Computed values

We ran rev-vdW-DF2 on CH<sub>3</sub>NC(CH<sub>3</sub>)NCH/Ir(111) and found that its minimum adsorbate–surface C–Ir distance is 2.01 Å, its minimum adsorbate–surface N–Ir distance is 2.07 Å, its d<sub>max</sub>(C-N) within the adsorbate is 1.46 Å and its C–C bond distance in the adsorbate is 1.50 Å.